At the r2SCAN+rVV10 level, the band of the bend of OH bonded to Ga and In (mixed with the Si-O stretch of O bonded to Ga and Si; one mode per cell) at the reacting site after the step O-H* + O-SiH3* → (O)2SiH2* + H2 (earlier: SiH3(NiPr2) binds at O-H and loses NiPr2 as HNiPr2) on amorphous InGaZnO4 with a surface OH density of 6.9 nm⁻² (simulation cell of 1.2 nm²) (remark: not checked against measurements; one small patch, and a learned potential made the glass; the product may have lower forms) shows an IR intensity per cell with the field normal to the surface of 13 km/mol.
According to PBEsol, the band of the Si-N stretch of NH2 bonded to Hf and Si (4 modes per cell) at the reacting site after the step N-HfCl3* + NH3 → N-HfCl2(NH2)* + HCl (earlier: HfCl4 binds at N-H and loses Cl as HCl) on β-phase Si3N4 (0001) surface with areal densities of 6.0 NH2/nm² and 6.0 NH/nm² (simulation cell of 1.5 nm²) (remark: not checked against measurements; the product may have lower forms; less sure, as it couples to atoms that were held) has an IR intensity per cell with the field normal to the surface of 31 km/mol.
According to r2SCAN+rVV10, the band of the torsion of OH bonded to Ge (the higher in wavenumber of 2 such; one mode per cell) at the reacting site after the step O-H* + Hf(NEtMe)4 → O-Hf(NEtMe)3* + HNEtMe on fully passivated Ge(100)-2×1 with one OH on each dimer atom along one side of the row and one H on each along the other (simulation cell of 1.3 nm²) (remark: not checked against measurements; the product may have lower forms) has an IR intensity per cell with the field normal to the surface of 0.0 km/mol.
At the r2SCAN+rVV10 level, the band of the torsion of OH bonded to Ge (mixed with the torsion of OH bonded to Si; the lower in wavenumber of 2 such; one mode per cell) at the reacting site after the step Ge-O-H* + Hf(NMe2)4 → Ge-O-Hf(NMe2)3* + HNMe2 (earlier: GeCl4 binds at O-H and loses Cl as HCl, then H2O replaces the grafted group's Cl with OH, releasing HCl (three times)) on α-cristobalite SiO2(101) surface with 4.9 single silanol groups per nm² (simulation cell of 1.6 nm²) (remark: not checked against measurements; the product may have lower forms; less sure, as it couples to atoms that were held) shows an IR intensity per cell with the field normal to the surface of 9.7 km/mol.